Simulation summary

Q: What does r2SCAN meta-GGA give for RhPdZn2 (Fm-3m)?
A: The interband imaginary permittivity ε″ at 3 eV is 11 and the interband imaginary permittivity ε″ at 5 eV is 4.8.

Q: What does r2SCAN meta-GGA give for LaY2Pd2 (P4/mbm)?
A: The interband imaginary permittivity ε″ at 0.5 eV is 87, the interband imaginary permittivity ε″ at 0.75 eV is 45, the interband imaginary permittivity ε″ at 1 eV is 33, the interband imaginary permittivity ε″ at 1.25 eV is 26, the interband imaginary permittivity ε″ at 1.5 eV is 23 and the interband imaginary permittivity ε″ at 2 eV is 18.

Q: What does r2SCAN meta-GGA give for Ge$_{2}$Mg$_{2}$Pt$_{3}$ (R3m)?
A: The interband imaginary permittivity ε″ at 3 eV is 11 and the interband imaginary permittivity ε″ at 5 eV is 7.8.

Q: What does r2SCAN meta-GGA give for L10 AgAu (P4/mmm)?
A: The interband imaginary permittivity ε″ at 3 eV is 6.5 and the interband imaginary permittivity ε″ at 5 eV is 4.6.

Q: What does r2SCAN meta-GGA give for PtAlSn (F-43m)?
A: The interband imaginary permittivity ε″ at 3 eV is 13 and the interband imaginary permittivity ε″ at 5 eV is 6.5.

Q: What does r²SCAN+rVV10 give for Y6SiP2Te3 (C2/m)?
A: The interband imaginary permittivity ε″ at 3 eV is 8.2 and the interband imaginary permittivity ε″ at 5 eV is 9.7.

Task: estimate the r2SCAN meta-GGA result for Al$_{2}$MnTi (Cmcm).
Answer: interband imaginary permittivity ε″ at 3 eV 13 and interband imaginary permittivity ε″ at 5 eV 11

Q: What does r2SCAN meta-GGA give for Tl-1201 (Ba$_{2}$CuO$_{5}$Tl)?
A: The interband imaginary permittivity ε″ at 3 eV is 2.0 and the interband imaginary permittivity ε″ at 5 eV is 2.3.